HfSnSe₄ (space group No. 82) | DFT-PBE | formation energy: -0.64 eV/atom
InAlGa₂N₃P (space group No. 6) | RPBE | formation energy: -0.18 eV/atom
Bi₅Sb₃ (space group No. 160) | PW91 | formation energy: 0.00 eV/atom
Bi3InN4 (space group I4/mmm) | DFT-PBE (remark: doubtful: it includes the strain energy of another functional's geometry) | formation energy: 0.53 eV/atom
HfZr₂N₃ (space group No. 15) | DFT-PBEsol | formation energy: -1.98 eV/atom
Cu₂ZnPbS₄ (space group No. 82) | PET-OMAD-S (machine-learned potential) | formation energy: -0.39 eV/atom
B₂NP (space group No. 12) | DFT (LDA) (remark: doubtful: it includes the strain energy of another functional's geometry) | formation energy: -0.38 eV/atom
CoPdNi (space group P3m1) | PW91 (remark: doubtful: it includes the strain energy of another functional's geometry) | formation energy: 0.07 eV/atom
TaGeSi (space group No. 107) | PET-MAD-S 1.6 (machine-learned potential) | formation energy: -0.21 eV/atom
Hf₃Ni₂Si₃ (space group No. 63) | DFT-PBE | formation energy: -0.88 eV/atom
zinc-blende TaN (space group F-43m) | DFT-PBEsol | formation energy: -0.78 eV/atom; vs experiment: TaN (phase not stated): formation enthalpy -58.2 kcal/mol (298 K)
RhCo (space group No. 227) | DFT-PBE (remark: doubtful: it includes the strain energy of another functional's geometry) | formation energy: 0.13 eV/atom
Mn6PbGeC2 (space group P4/mmm) | DFT-PBE | formation energy: 0.04 eV/atom
Ti₂S₃Se (space group No. 156) | DFT (LDA) | formation energy: -1.41 eV/atom
Ba₃Fe₂MoO₉ (space group No. 194) | PBE+U | formation energy: -2.50 eV/atom
HfWSi₄ (space group No. 22) | SCAN (remark: doubtful: it includes the strain energy of another functional's geometry) | formation energy: -0.29 eV/atom
MgZnTe₂ (space group No. 160) | MACE-MPA-0 (machine-learned potential) | formation energy: -0.69 eV/atom
Ga₁₂P₆As₃BiSb₂ (space group No. 1) | DFT (r2SCAN) (remark: doubtful: it includes the strain energy of another functional's geometry) | formation energy: -0.34 eV/atom
Ti₃Ag (space group No. 223) | DFT-PBEsol | formation energy: -0.04 eV/atom
Zr₁₀AlGaSn₆ (space group No. 162) | DFT (r2SCAN) | formation energy: -0.70 eV/atom
CSiO₄ (space group No. 164) | DFT-PBE | formation energy: -1.40 eV/atom
InGa₂AlSb₄ (space group No. 25) | DFT-PBEsol | formation energy: -0.09 eV/atom
BaPTe₃ (space group No. 14) | MACE-MPA-0 (machine-learned potential) | formation energy: -0.73 eV/atom
LiCuHBr (space group No. 156) | DFT-PBEsol | formation energy: -0.37 eV/atom